formula & symmetry & theory & remark & mixing enthalpy with respect to Cm Ga$_3$AlAsSb$_3$ and Cm In$_3$AlAsSb$_3$ [meV atom⁻¹] \\
\hline
InGa$_2$AlAsSb$_3$ & Cm & PBE0 & doubtful: it includes the strain energy of another functional's geometry & -11.46 \\